SnCdBa (No. 12); HSE06; calculated band gap 0.00 eV
CrTl2CsTe3 (No. 1); r2SCAN; calculated band gap 0.47 eV
NiPd6Zn2Tl (P4/nmm); r2SCAN; calculated band gap 0.00 eV
VRaN2F4 (No. 119); r2SCAN+U; calculated band gap 0.94 eV
Dion–Jacobson layered perovskite Ta2LaCsO7; HSE06; calculated band gap 3.83 eV
K2Si2O5 (No. 199); HSE06; calculated band gap 5.67 eV
Fe2CsO4 (No. 190); r2SCAN+U; calculated band gap 0.32 eV
BeCa2P2 (No. 57); HSE06; calculated band gap 1.17 eV
Mn3BiBa3N3 (No. 69); r2SCAN; calculated band gap 0.33 eV
ZnF2 (Pa-3); HSE06; calculated band gap 6.13 eV; vs measured: ZnF2 (P42/mnm): band gap = 7.0 eV
Al2Se3 (No. 36); HSEsol; calculated band gap 3.38 eV; vs measured: Al2Se3 (defect wurtzite, P63mc): band gap = 3.1 eV (300 K)
barite-type CaSO4; HSE06; calculated band gap 8.15 eV